Calculations on the reaction Ru(CO)3(dmbd·H)* + H2 → RuH(CO)3* + dmbd·H2 on amorphous Ta2O5 with 4.7 OH per nm², carrying the product of O-H* + Ru(dmbd)(CO)3 → O-Ru(CO)3(dmbd·H)* (slab cell with a surface area of 1.27 nm²) with r²SCAN+rVV10 (remark: one patch of a glass that a learned potential made; the precursor's own reaction is doubtful; the slab has a lower form) yield a d_Ru-H (new bond, product state) of 1.62 Å.
With r²SCAN+rVV10, we obtain for the reaction Ru(cymene)(chd·H)* + H2 → Ru(chd·H)(H2)* + cymene (with further changes of bonds) on methylated amorphous SiO2 (a model of SiOCH), with 2.8 Si-CH3 and 1.4 OH per nm², carrying the product of O-H* + Ru(cymene)(chd) → O-Ru(cymene)(chd·H)* (1.45 nm² cell) (remark: one patch of a glass that a learned potential made; other bonds change too; the slab may have a lower form) a d_Ru-H (new bond, product state) of 1.71 Å.